Calculated properties

Cd3Pd (Pm-3m, no. 221), Fe dopant on a Pd site, 1 out of 8 by MACE-MPA-0 (machine-learned potential) -> ΔE_sub 2.01 eV
V2CN (P4/mmm, no. 123), (110) slab, film thickness 6.2 Å by GGA-PBE -> density of states within about 0.2 eV of the Fermi energy 0.906 states/eV per atom